Calculated properties

At the GW (G0W0@PBE) level, ordered In0.5Al0.5As (P3m1, no. 156) shows a calculated energy gap of 1.00 eV.

According to revPBE, NiV2S4 (C2/m, no. 12) has a density of states N(E) averaged over approximately EF ± 0.2 eV of 0.838 states/eV per atom.

According to GFN1-xTB (tight binding), GeSi7 (Pmm2) has a calculated minimum direct energy gap of 0.495 eV.

At the SevenNet-l3i5 (machine-learned potential) level, Ni2OSe (R-3m) shows an arithmetic mean of the Voigt and Reuss shear moduli of 47.43 GPa, an E_Hill of 129.3 GPa, a c11 of 204.3 GPa, a c12 of 119.1 GPa, a c13 of 136.4 GPa and a c33 of 225.2 GPa.

At the PET-OMAD-S (machine-learned potential) level, Hf2Zr3C5 (R-3m) (-1.5% uniaxial strain along [1-100]) shows an E_strained − E_unstrained of 2.973 meV/atom and a longitudinal stress in uniaxial tension (+) or compression (−) of -5.112 GPa.

According to PBE0, Ge2BiSbSe5 (R3m) (remark: doubtful: the step to a band edge, which was taken from another method's bands, may not hold here) has a calculated minimum direct energy gap of 0.698 eV.

According to PBEsol, TaCo3 (R-3m, no. 166) (+2.4% isotropic strain within the (0001) plane) has a (0001) out-of-plane strain of -1.528 %.

According to PET-OMat-S (machine-learned potential), Ac2ZnHg (Fm-3m) has a volume of 31.7 Å3/atom.

When La2O3 (P-3m1) is measured, the band gap is 5.4 eV. At the GW (G0W0@PBE) level, La2O3 (P6/mmm) (started as P321) shows a calculated energy gap of 2.57 eV.

According to LAK, TaTiSi2 (Cmmm, no. 65) (in the unit cell of ZrTiSi2) has a density of states N(E) averaged over approximately EF ± 0.2 eV of 0.525 states/eV per atom.

At the rev-vdW-DF2 level, Ge2Bi2Te5 (R3m) (+2% biaxial strain in the (0001) plane) shows a (0001) out-of-plane strain of -1.718 %.

According to SevenNet-l3i5 (machine-learned potential), InAuO (P-42m, no. 111) has a ΔHf of -0.26 eV/atom.